Simulation summary

Task: estimate the r2SCAN+rVV10 result for C₆H₁₀Cu₂N₂₀ (P2₁/c, #14).
Answer: effective mass of holes in the b direction 0.61 m_0

Q: What does DFT (r2SCAN) give for Sc2Cu2Zn (P4/mbm)?
A: The heat of formation is -0.27 eV per atom.

Q: What does r2SCAN+rVV10 give for Te4 V1 Zr1 (C2/m, #12)?
A: The absolute local spin moment on V including SOC is 1.76 Bohr magnetons.

Q: What does hybrid DFT (HSE06) give for C3 O1 S2 Y6 (C2/m, #12)?
A: The computed electronic band gap is 0.33 eV.

Q: What does DFT (r2SCAN) give for Ce4 Li1 O1 S6 (P6₃mc, #186)?
A: The closest Ce–O contact distance is 2.35 Å, the closest Li–S contact distance is 2.47 Å and the closest Ce–S contact distance is 2.80 Å.

Task: estimate the r2SCAN+U result for Ag1 Cl6 Co1 Mn1 (P3̄1c, #163).
Answer: number of electrons in occupied 3p states per Cl atom 5.6 and occupied Cl 3p band center relative to the Fermi level -2.67 eV

Q: What does r2SCAN+rVV10 give for Al1 Br4 Tl1 (P2/c, #13)?
A: The effective electron mass at 7° to the c direction is 5.3 m_0 and the electron effective mass perpendicular to that direction is 0.79 m_0.

Task: estimate the r2SCAN + spin-orbit coupling result for Ba1 S3 Sr2 (Immm, #71).
Answer: r²SCAN energy gap with spin-orbit interaction 2.69 eV

Q: What does DFT (r2SCAN) give for Mg1 Sc1 Y2 (Imm2, #44)?
A: The atomic volume is 28.4 Å^3/atom.

Task: estimate the DFT (r2SCAN) result for YIr3P2 (C2/m).
Answer: product of resistivity and electron mean free path along the least favourable axis 103 ×10⁻¹⁶ Ω m²

Q: What does DFT (r2SCAN) give for Co1 V1 Zr1 (Imma, #74)?
A: The lightness (L*) is 82, the colour parameter a* is 0.00, the b* is 2 and the C* value in CIELAB color space is 2.

Task: estimate the DFT (r2SCAN) result for Hf4 Ta1 Zn3 (P4/mmm, #123).
Answer: ħω_p 3.27 eV, root-mean-square Fermi velocity 3.39 ×10⁵ m/s, resistivity–mean free path product (ρλ) 17.3 ×10⁻¹⁶ Ω m², minimum plasma frequency 1.24 eV, ω_p,max 3.91 eV and product of bulk resistivity and mean free path (ρ_0λ) along the optimal axis 12.3 ×10⁻¹⁶ Ω m²

Task: estimate the DFT (r2SCAN) result for LaTiPO (P4/nmm).
Answer: mean net atomic charge of La from Bader analysis 2.00 e, mean net atomic charge of Ti from Bader analysis 1.23 e, mean net atomic charge of P from Bader analysis -1.88 e and mean net atomic charge of O from Bader analysis -1.35 e

Q: What does DFT (r2SCAN) give for Rh1 Si1 V6 (Pm3̄, #200)?
A: The Fermi-level DOS projected onto V 3d orbitals (per eV per V atom) is 1.24, the Fermi-level DOS projected onto Rh 4d orbitals (per eV per Rh atom) is 0.43 and the Fermi-level DOS projected onto Si 3p orbitals (per eV per Si atom) is 0.20.

Q: What does DFT (r2SCAN) give for Ba1 Pt2 Sn4 Sr1 (Amm2, #38)?
A: The closest Pt–Sn contact distance is 2.76 Å, the closest Ba–Pt contact distance is 3.38 Å and the closest Sr–Pt contact distance is 3.39 Å.

Q: What does r2SCAN+rVV10 give for Au1 Cs4 Cu1 P2 (C2/m, #12)?
A: The number of electrons in occupied 3p states per P atom is 4.6 and the occupied P 3p band centre relative to the VBM is -1.80 eV.

Task: estimate the r2SCAN+rVV10 result for C6H9N3S3 (P63/m).
Answer: conduction-band effective mass parallel to the ab plane 1.9 m_0 and m_e*[001] 3.0 m_0

Q: What does DFT (r2SCAN) give for Al2 Au1 Ba2 (C2/c, #15)?
A: The ε_2 at 3 eV excluding the intraband (Drude) term is 10 and the ε_2 at 5 eV excluding the intraband (Drude) term is 4.2.

Q: What does DFT (r2SCAN) give for C1 Ti1 V3 (Pnma, #62)?
A: The D(E_F) is 0.68 per eV per atom.

Q: What does DFT (r2SCAN) give for Mn1 Ru4 Sc3 (P4/mmm, #123)?
A: The number of electrons in occupied 3d states per Sc atom is 1.8, the occupied Sc 3d band center relative to the Fermi level is -1.95 eV, the number of electrons in occupied 3d states per Mn atom is 5.5, the occupied Mn 3d band center relative to the Fermi level is -2.89 eV, the number of electrons in occupied 4d states per Ru atom is 7.5 and the occupied Ru 4d band center relative to the Fermi level is -1.98 eV.

Task: estimate the r2SCAN+rVV10 shifted to the HSE06 gap result for C₂₂H₂₀CuN₄O₆ (P1̄, #2).
Answer: long-wavelength refractive index 1.74, optical dielectric constant 3.02, refractive index n (λ = 589 nm) 1.78, birefringence Δn at long wavelengths 0.192, birefringence (λ = 589 nm) 0.206 and Abbe number V_d 27

Task: estimate the DFT (r2SCAN) result for Ge1 Pd4 Se8 (R3̄m, #166).
Answer: lightness (L*) 80, colour parameter a* -3, b* 7 and C* value in CIELAB color space 7

Task: estimate the r2SCAN+rVV10 result for Bi1 Cs1 S2 (R3̄m, #166).
Answer: atomic volume 30.1 Å^3/atom

Task: estimate the DFT (r2SCAN) result for MnRu5Ga4 (P4/mmm).
Answer: product of resistivity and electron mean free path along the least favourable axis 53.4 ×10⁻¹⁶ Ω m²

Task: estimate the DFT (r2SCAN) result for Au4 Mg4 Y3 (Immm, #71).
Answer: atomic volume 22.3 Å^3/atom

Task: estimate the DFT (r2SCAN) result for the 193Ir Mössbauer effect in Ga2 Ir1 La1 Pt1 (P4/nmm, #129).
Answer: isomer shift (IS) at the Ir site relative to Ir metal -0.06 mm/s

Task: estimate the DFT (r2SCAN) result for Ga3 Pd2 Zr2 (C2/m, #12).
Answer: ⟨V_Bader⟩(Zr) 15.2 Å^3, ⟨V_Bader⟩(Pd) 20.5 Å^3 and ⟨V_Bader⟩(Ga) 16.2 Å^3

Task: estimate the DFT (r2SCAN) result for Cu2 Se4 Sn1 Zn1 (I4̄2m, #121).
Answer: ⟨V_Bader⟩(Cu) 15.3 Å^3, ⟨V_Bader⟩(Zn) 15.0 Å^3, ⟨V_Bader⟩(Sn) 21.9 Å^3 and ⟨V_Bader⟩(Se) 29.3 Å^3

Q: What does r2SCAN+rVV10 give for Cu2 K1 Se4 Ta1 (Ama2, #40)?
A: The occupied Se 4p band centre relative to the VBM is -2.99 eV.

Task: estimate the DFT (r2SCAN) result for Sr2Ir4Ge3Sb (P-4m2).
Answer: ε_2 at 0.5 eV excluding the intraband (Drude) term 46, ε_2 at 0.75 eV excluding the intraband (Drude) term 41, ε_2 at 1 eV excluding the intraband (Drude) term 32, ε_2 at 1.25 eV excluding the intraband (Drude) term 24, ε_2 at 1.5 eV excluding the intraband (Drude) term 34 and ε_2 at 2 eV excluding the intraband (Drude) term 16

Task: estimate the DFT (r2SCAN) result for LaCoN3 (P-1).
Answer: number of electrons in occupied 2p states per N atom 3.4 and occupied N 2p band centre relative to the VBM -5.54 eV

Task: estimate the DFT (r2SCAN) result for SrCa2Al4 (Immm).
Answer: ⟨V_Bader⟩(Sr) 20.0 Å^3, ⟨V_Bader⟩(Ca) 16.8 Å^3 and ⟨V_Bader⟩(Al) 34.3 Å^3